compound, symmetry, case, method, remark, result
wurtzite AlN, -, "Si–Ge complex (Si_Al–Ge_Al), charge +1, spin 1/2, about Cs symmetry, nucleus: Si with 4 N at 1.72 to 1.80 Å, part of the defect, 3.22 Å from the atom with the most spin", PBEsol on HSE06 geometries, this charge is never the stable one; the isotropic part lacks core polarization, ²⁹Si isotropic hyperfine coupling constant -4.40 MHz; axial spin-dipolar term b of the ²⁹Si A-tensor (A∥ = a_iso + 2b) -3.14 MHz
As_2O≡Ga• centre near the interface of Al2O3 on cation-terminated In0.5Ga0.5As(001), -, "0.5 Å into the In0.5Ga0.5As from interface 1, the upper cation-terminated (001) face of In0.5Ga0.5As against Al2O3, total charge 0, reaction: Ga-H + HF → Ga-F + H2", RPBE + transition-state theory with a kT/h prefactor, one path at one site in one model; not checked against measurements, "base-10 logarithm of the zero-point-corrected forward rate in s⁻¹ at 125 °C 7.7; base-10 logarithm of the zero-point-corrected forward rate in s⁻¹ at 400 °C 10.0; log10 kr (s⁻¹, ZPE-corrected, T = 125 °C) -0.3; log10 kr (s⁻¹, ZPE-corrected, T = 400 °C) 5.3"
monocation [VO(C6H5O2)2(H2O)2]⁺ in water solution, -, "distorted octahedral, singlet, ligand bound by 2 phenolic O and 1 phenolic OH, protonated at coordinated phenolic O and phenolic O; ligand, in any protonation state: catecholate", ωB97M-V/SMD//B3LYP-D4 with no outer waters, -, IAO partial charge of V 1.47 e; mean intrinsic atomic orbital charge per catecholate ligand -0.23 e; mean IAO charge of the aqua ligands 0.19 e; IAO partial charge on the oxo oxygen -0.38 e; maximum hydrogen IAO charge 0.453 e
Ni2Si, #62, "bound Ar–vacancy pair, with the vacancy on the Si site,, 10 Ni and 2 Si around the argon atom", r2SCAN+rVV10 on rescaled r2SCAN geometries, "not checked against measurements; the whole cell distorts with the interstitial, so it may depend much on the cell's size; the small cell strains the interstitial, raising its energy", "vacancy trapping energy of interstitial argon neglecting zero-point energy (positive when trapping is favorable) 5.11 eV; Ar–vacancy binding energy (relative to interstitial Ar, positive for attraction, with r2SCAN ZPE correction) 5.12 eV"
one N atom on free-standing graphene with a six-atom hole (one ring) whose 6 rim atoms each carry one H, -, -, transition-state theory on RPBE-D3(0) on r2SCAN+rVV10 geometries, "not checked against measurements; bonds of the sheet break open; rough, by a factor of ten or more; no tunnelling", log_10[k(25 °C)/s⁻¹] for crossing the sheet-penetration barrier from the site where it lands 2.2; log_10[k(400 °C)/s⁻¹] for crossing the sheet-penetration barrier from the site where it lands 8.2
the reaction SiHCl3* → SiHCl2* + Cl* on Ru/Si-terminated CsCl-type RuSi(110) precovered with 2.1 tmm per nm², -, "0.97 nm² cell, tmm: trimethylenemethane", rev-vdW-DF2, not checked against measurements; it may split as it lands, ΔE_rxn (species adsorbed separately) -1.23 eV
first transition state for hydrolysis of the Si-O bond of the SiO2 cluster model Si(OH)F2-OSiH3 in aqueous solution, -, "no further explicit waters, etchant at 1 mol/L, associative path; at this point: Si-O forms", B3LYP-D4/C-PCM, -, Si-O bond distance (bond to the leaving group) 1.612 Å; unsigned wavenumber of the imaginary mode 133 cm⁻¹; interatomic distance r(Si-O) for the developing bond 2.310 Å; ∠(incoming group···central atom–leaving group) 80 °
the gas-phase dissociative ionization e⁻ + AsMe2(NHtBu) → AsMe(NHtBu)⁺ + CH3 + 2 e⁻, -, -, PBE0-D3(BJ)//ωB97X-D3(BJ), not checked against measurements, reaction threshold energy from thermochemistry at 0 K 8.86 eV
silicon substituted for carbon near the interface of SiO2 with the (11-20) face of 4H-SiC, -, "distance to interface 1: 3.8 Å, within 4H-SiC, site coordination: 4 Si", HSE06, one site in one model; this method missed its lab check, "one third of the trace of the 29Si hyperfine tensor A, atom with the most spin, charge state +2 0.4 MHz"
bare (100) surface of TiC, -, "ordered monolayer of the phosphonic acid C12H27O3P (R-PO(OH)2 → RPO3H* + ½ H2, R = dodecyl), molecules packed at 3.57 per nm², 1 to a cell", optB88-vdW on rev-vdW-DF2 geometries, this kind of calculation missed its lab check; such changes were mostly too negative; noisy by about 0.05 eV, ΔWF upon coating -0.15 eV
"NH2/NH-terminated β-Si3N4(0001) (6.0 NH2/nm², 6.0 NH/nm²)", -, "etch step (*N)ZrF3 + HF(g) → *NH + ZrF4(g) (HF breaking the last Zr-N back bond; once the site has reacted with 2 HF; Zr in place of the reacting Si atom; the site also has a dative bond to *NH2), computational cell spanning 1.50 nm² in the surface plane", HSE06-D3(BJ)//r2SCAN+rVV10 with a ωB97M-V cluster correction, not checked against measurements, energy change on adsorption of the intact reactant (negative if bound) -0.84 eV
gaseous MnCp(CO)(OH2), -, name: aqua(carbonyl)(cyclopentadienyl)manganese, B2GP-PLYP-D3(BJ)//ωB97X-D3(BJ), not checked against measurements; spin-contaminated, vertical detachment energy (VDE) of the anion as a loosely bound fragment complex 1.19 eV
alpha-GaN, -, "Ir at an interstitial site (Ir_i), charge +2, spin 1/2, about Cs symmetry, nucleus: Ga with 4 N at 1.89 to 2.12 Å and 1 Ir at 2.54 Å, 2.54 Å from the atom with the most spin", DD-PBE0 on HSE06 geometries, this charge is never the stable one, ⁶⁹Ga quadrupole coupling constant 53.5 MHz; spin-up minus spin-down electron count in the atom's Voronoi cell 0.003 electrons
inward diffusion of O on N-terminated ε-TaN (10-11), -, "4.8 oxygen adatoms per square nanometer (4 per cell), all left on the surface but the most weakly bound, which moves from its best buried site no deeper than 2.15 Å to its best site 2.15 to 4.3 Å deep", RPBE on rescaled rev-vdW-DF2 geometries, "not checked against measurements; metastable, as a structure with another adatom moved lies lower; the saddle leads to a state with a displaced host atom", overall classical barrier height (ZPE excluded) 2.60 eV
Cd-Te bond-breaking step in wet etching of CdTe (modeled by the Cd(OH)(H2O)2-TeH cluster) by liquid water, -, "model with 3 extra explicit waters, bond hydrolysis in pure water", LC-ωPBE-D3(BJ)/SMD//B3LYP-D4, "this method missed its lab check; the metal has fewer neighbors than in many solids, so may react far more easily than its film; the metal may hold too few waters; ωB97M-V's barriers on metals are below measured ones", Gibbs energy of activation at 25 °C taken as the largest increase from the reactants or any preceding minimum 56.7 kJ/mol; log10(k_Eyring/s⁻¹) per bond at 25 °C in pure water 2.9
amorphous In-Zn mixed oxide with a molar In-to-Zn ratio of 1:5, -, "H atom (of a hydroxyl; nearest O at 0.995 and 1.79 Å; its O has Zn at 2.07 Å (which has 4 O), In at 2.15 Å (5 O), In at 2.35 Å (6 O)) at an O vacancy holding two H (charge +2; as one H on metal and a hydroxyl; the missing O was bonded to 2 In and 2 Zn; nearest metals Zn at 1.8 Å, In at 2.4 Å, In at 2.4 Å, Zn at 2.8 Å and Zn at 3.6 Å)", HSE06 on r2SCAN geometries, "such values missed their lab check, which had only other elements; a learned potential made the glass", nuclear quadrupole coupling constant C_Q of ²H 0.206 MHz; ηQ 0.06
NiSi2, #225, "C1 fluorite lattice, fully relaxed shear along [11-2] on the (111) plane", r²SCAN, -, elastic strain energy per atom at a shear strain of 1.4% 0.3 meV/atom; elastic strain energy per atom at a shear strain of 3.5% 2.0 meV/atom; elastic strain energy per atom at a shear strain of 7% 7.8 meV/atom; elastic strain energy per atom at a shear strain of 10.5% 17.9 meV/atom; elastic strain energy per atom at a shear strain of 14% 33.0 meV/atom; elastic strain energy per atom at a shear strain of 17.5% 55.2 meV/atom
H interstitial in amorphous In-W-O (In:W = 14:1), -, model 6 (156 atoms/cell), HSE06 + transition-state theory with r2SCAN prefactors, "a learned potential made the glass; the activation energy is too high, to judge by measurements on In-Ga-Zn oxides", "Ea from an Arrhenius fit of the defect diffusivity over 100–400 °C, charge state +1 1.43 eV; log₁₀(D₀ / cm² s⁻¹) for charge state +1, 100–400 °C -1.6"
the reaction CoH(PF3)4* + H* → Co(PF3)4* + H2* on Si-terminated CoSi2(111) precovered with 8.1 H per nm², -, 1.49 nm² cell, optB88-vdW//rev-vdW-DF2, the same calculation in rev-vdW-DF2 missed its lab check on clean surfaces' barriers; the layer has a lower arrangement that the search missed; further bonds break past the saddle, E_act vs. separately adsorbed reactants 1.19 eV
lone Au atom adsorbed on Al(111) with both in-plane lattice constants expanded by 3%, -, -, r2SCAN+rVV10, -, "shortest distance to an Al atom at the most stable adsorption site 2.48 Å; adsorption height at the most stable site, measured from the clean surface's topmost atom 1.69 Å; QTAIM (Bader) charge at the minimum-energy site -1.47 e; absolute value of the Hirshfeld-projected spin moment on the adatom, most stable site 0.00 Bohr magnetons; energy cost of moving from the fcc to the hcp hollow 0.041 eV"
short-circuited Rh(111)/Hf0.5Zr0.5O2(111)/Rh(111) capacitor with the film in the ferroelectric Pca2_1 phase, -, "6 cation planes thick, ordered alloy, fcc Rh strained to fit the film, abrupt single-domain model, polarization counted from cubic fluorite, with 1/2 O removed and 1/2 F added for each outermost cation at its top interface, polarized away from the top interface, at the interface that the polarization points away from", r2SCAN+rVV10, not checked against measurements, "areal number density of film Zr to electrode Rh contacts 13.3 per nm²; shortest distance from a film zirconium atom to an electrode rhodium atom 2.73 Å; average Zr–Rh contact length (Zr in the film, Rh in the electrode) 3.34 Å; areal number density of film Hf to electrode Rh contacts 15.5 per nm²; shortest distance from a film hafnium atom to an electrode rhodium atom 2.90 Å; average Hf–Rh contact length (Hf in the film, Rh in the electrode) 3.43 Å"
Pd2Al3, #164, "isolated 2.06 nm thick (0001) slab, atomic layers: 20, termination: Al on Pd (both surfaces), as-cut outer layer spacing: 1.02 Å", r²SCAN, -, relaxed interlayer distance between layers 1 and 2 from the top 0.868 Å; relaxed interlayer distance between layers 2 and 3 from the top 0.739 Å; relaxed interlayer distance between layers 3 and 4 from the top 0.965 Å
pristine β-Ga2O3(010), -, "surface Ga atom (bonded to 5 O; 1.7 Å below the adsorbate-free surface's top heavy atom) beside reacted SiF4 (split into F3Si (on Ga and O) and F (on Ga)), 0.73 nm⁻² coverage", r2SCAN on r2SCAN+rVV10 geometries, "the surface is metastable, as it has a lower form; other products may be lower", "net Bader charge of the gallium atom in the ground state 1.95 e; final-state partial charge on Ga from Bader analysis, including the charge of the core hole 2.32 e"
ordered Hf0.5Zr0.5O2, #7, "Al–Al complex (Al_Hf–Al_Hf), polar orthorhombic phase, Hf and Zr in alternate (001) planes, charge -1, spin 1/2, about C1 symmetry, nucleus: Hf with 7 O at 2.05 to 2.31 Å, 3.61 Å from the atom with the most spin", HSE06, this charge is never the stable one, spin-up minus spin-down electron count in the atom's Voronoi cell 0.001 electrons; Nd↑ − Nd↓ in the atom's PAW sphere 0.001 electrons
amorphous In-Zn mixed oxide with a molar In-to-Zn ratio of 5:1, -, "O atom (bonded to 4 In; 3.66 Å from the defect) at interstitial H (charge -1; as H on metal; nearest metals In at 1.8 Å, In at 2.2 Å, In at 2.8 Å, In at 3.0 Å and In at 3.3 Å)", HSE06 on r2SCAN geometries, such values missed their lab check; a learned potential made the glass; the structure isn't a minimum in HSE06; usually not the lowest form at this charge, ¹⁷O C_Q 3.63 MHz
substitutional S on the Ir site at the Σ3 (112)[1-10] symmetric tilt grain boundary of CsCl-type IrAl, -, one impurity atom per 0.88 nm², r²SCAN, not checked against measurements, "lowest segregation energy, referenced to a substitutional site in bulk IrAl (negative values favour segregation) -1.17 eV"
adsorbate-free Co(0001), -, "Si atom (in C3H9Si; bonded to 3 C, and to 3 Co of the surface) of the adsorbed product of the step SiHMe3 → SiMe3* + H*, 1.19 nm⁻² coverage", r2SCAN+rVV10, the product may have lower forms, Si–C bond length 1.90 Å; minimum adsorbate–substrate bond length d(Si–Co) 2.56 Å; distance from Si to the farthest surface Co atom bonded to it 2.59 Å; vertical position with respect to the top non-H surface atom prior to adsorption 2.2 Å
Cl/Si0.5Ge0.5(100)-(2×1) at a coverage of one Cl on each dimer atom, -, "etch step (*GeCl)(*Si)2SiCl + HCl(g) → (*GeCl)(*Si)SiCl2 + *SiH (HCl breaking the Si-Si back bond), central Si, starting bonds to Cl/Si/Si/Ge = 2.05/2.34/2.36/2.47 Å, dissociation of the 2.36 Å bond, 1.22 nm² per cell", transition-state theory on HSE06-D3(BJ)//r2SCAN+rVV10 with a ωB97M-V cluster correction, r2SCAN+rVV10 missed its lab check on barriers; one random arrangement of the alloy, log10 of the reaction rate per free site in s⁻¹ from the gas phase at 1 Torr and 25 °C -24.8; log10 of the reaction rate per free site in s⁻¹ from the gas phase at 1 Torr and 250 °C -12.9; log10 of the reaction rate per free site in s⁻¹ from the gas phase at 1 Torr and 600 °C -6.5; log10 of the rate constant in s⁻¹ for passage from the adsorbed state through the TS at 25 °C -18.4
zinc-blende InP, F-43m, "interstitial Ta, in the lowest form on its migration path", GGA-PBEsol, the same calculation in r2SCAN missed its lab check, "lowest principal value of the defect elastic dipole, q = +4, Fermi energy at the valence-band maximum (expansion positive) 13.1 eV; intermediate principal component of the defect elastic dipole in charge state +4, Fermi energy at the valence-band maximum, positive for a defect that expands the host 13.1 eV; largest principal value of the elastic dipole tensor in charge state +4 with the Fermi level at the VBM (positive for lattice expansion) 15.5 eV"
cubic Y2O3, Ia-3, "Al on Y's site next to N on O's site, charge +2, spin 1/2, on the Y site with 6 O at a mean 2.28 Å, about C1 symmetry", PBEsol on HSE06 geometries, -, integrated spin density summed over all Al sites 0.00 electrons; integrated spin density summed over all N sites 0.70 electrons; integrated spin density summed over all O sites 0.28 electrons; integrated spin density summed over all Y sites 0.01 electrons
"crystalline SiO2 in the α-cristobalite form, (101) face, with 4.9 F atoms/nm²", -, "ligand transfer F* + Si(CH3)3(NMe2) → NMe2* + SiF(CH3)3, which hands NMe2 to a top Si atom (originally bonded to 3 O and 1 F), simulation cell with a 1.63 nm² cross-section parallel to the surface", RPBE//r2SCAN+rVV10, r2SCAN+rVV10 missed its lab check on barriers, activation energy referenced to the starting configuration of the path 1.82 eV
amorphous oxide with a metal composition of In:Ga:Zn = 1:1:2, -, "O atom (bonded to 1 Ga and 2 Zn; 2.81 Å from the defect) at interstitial H (charge -1; as H on metal; nearest metals Zn at 1.6 Å, Ga at 1.8 Å, Zn at 2.9 Å, Ga at 3.0 Å and Ga at 3.3 Å)", HSE06 on r2SCAN geometries, such values missed their lab check; a learned potential made the glass; usually not the lowest form at this charge; includes a lasting rearrangement of the glass, ¹⁷O C_Q 4.42 MHz